1. RuCo3Ni2 [P3m1]: PET-OMat-S (machine-learned potential) B<sub>0</sub> 195 GPa
2. rhombohedral Zn<sub>2</sub>AlIn<sub>3</sub>O<sub>8</sub> [R-3m]: DFT (PBEsol) B<sub>0</sub> 157 GPa